crystal & space group & theory & V/N [Å³ per atom] \\
\hline
ordered PbZr0.25Ti0.75O3 & I4mm, No. 107 & r²SCAN & 13.4 \\